crystal; space group; case; method; remark; highest Γ-point phonon frequency [cm⁻¹]
KRhSe2; R3m; +1.5% biaxial strain in the (0001) plane; rev-vdW-DF2; without LO-TO splitting; 220
epsilon-dititanium nitride; P42/mnm, #136; -; PET-OMat-S (machine-learned potential); without LO-TO splitting; 621
rhombohedral MgCd2ZnSe4; R3m, #160; -; DFT-HSE06; without LO-TO splitting; 304
Ga2Al2PSb3; Amm2; -; DFT-r2SCAN; without LO-TO splitting; 381
monoclinic TeSe2; C2, #5; +1.6% uniaxial strain along [010], other dimensions held; optB86b-vdW; "doubtful: it relaxed to a cell whose proportions differ from the given one's by over 8%; without LO-TO splitting"; 172
fluorite-type barium dibromide; Fm-3m, #225; -; revPBE0; without LO-TO splitting; 97
NbVW; I4mm; -; DFT-HSE06; without LO-TO splitting; 273
tetragonal RbNaLi2S2; P4mm, #99; -; PET-OMat-S (machine-learned potential); without LO-TO splitting; 425
BaMgAu2In2; P-3m1; -; DFT-PBEsol; without LO-TO splitting; 189
trigonal TiSnTaSe6; P3m1, #156; -2% biaxial strain in the (10-10) plane; r2SCAN+D3(BJ); without LO-TO splitting; 307
hexagonal Hf4InPtN2; P-6m2, #187; -; DFT-PBEsol; without LO-TO splitting; 521
rhombohedral MgCdZn3S5; R3m, #160; -2% uniaxial strain along [1-100]; DFT-PBEsol; without LO-TO splitting; 392
NaBO2; I-42d; -; PET-MAD-S 1.6 (machine-learned potential); without LO-TO splitting; 988
eta-Ti3N2; R-3m, #166; at 15 GPa; MACE-MPA-0 (machine-learned potential); without LO-TO splitting; 592
B19 TiPt; Pmma, #51; +3% uniaxial strain along [001]; DFT-PBEsol; without LO-TO splitting; 259
Zn2Cd2STe3; C2; -; MACE-MPA-0 (machine-learned potential); without LO-TO splitting; 250
monoclinic Ca3Tl3SeS2Cl3; Cm, #8; -; rVV10; without LO-TO splitting; 242
Ge3Si3C2; Pmm2; -; GFN1-xTB (tight binding); without LO-TO splitting; 511
Zr2CuAs4; P-4m2; +1.5% biaxial strain in the (001) plane, other dimensions held; DFT-r2SCAN; without LO-TO splitting; 215
orthorhombic TaPt2; Cmcm, #63; +4.5% shear strain between [001] and [100]; PET-MAD-S 1.6 (machine-learned potential); without LO-TO splitting; 178
LaAuS2; Pmma; -; N12; without LO-TO splitting; 342
MoCr7; I4/mmm; -; DFT-HSE06; without LO-TO splitting; 362
cubic Sr2AgAs; Fm-3m, #225; -; DFT-PBEsol; without LO-TO splitting; 125
orthorhombic AuSn2; Pnnm, #58; +3% biaxial strain in the (010) plane; DFT-PBEsol; without LO-TO splitting; 164
cubic TiNbVW; F-43m, #216; -; DFT-r2SCAN; without LO-TO splitting; 237
inverse Heusler Mn2RuSn; -; -; DFT-HSE06; without LO-TO splitting; 238
L12 NbRu3; -; -2.4% biaxial strain in the (111) plane; DFT-HSE06; without LO-TO splitting; 240
trigonal Sc2N; P-3m1, #164; -; DFT-PBEsol; without LO-TO splitting; 471
monoclinic Pb3SSe2; C2/c, #15; -; DFT-r2SCAN; without LO-TO splitting; 183
rhombohedral KBrCl2; R-3m, #166; +3% shear strain between [1-100] and [0001]; DFT-r2SCAN; without LO-TO splitting; 272
tetragonal MgHgZn2Se4; P-4m2, #115; -4.5% biaxial strain in the (001) plane, other dimensions held; DFT-HSE06; without LO-TO splitting; 362
cubic Mg4ZnCd3Hg4; P-43m, #215; -; DFT-PBEsol; without LO-TO splitting; 212